First-principles data

[r²SCAN] VCr₂Fe₆ [Immm, no. 71] (remark: doubtful: the cell and its end members may not have kept one structure): E_mix (ref. VCr₈ and VFe₈, both I4/mmm) = 66.37 meV per atom